{"compound": "AlMe3 adsorbed on Si(111), with one F on each top Si atom", "system": "coverage 0.87 per nm², intact", "method": "r²SCAN+rVV10", "remark": "an idealized termination", "closest bonding distance of adsorbate Al to surface F [angstrom]": 2.37}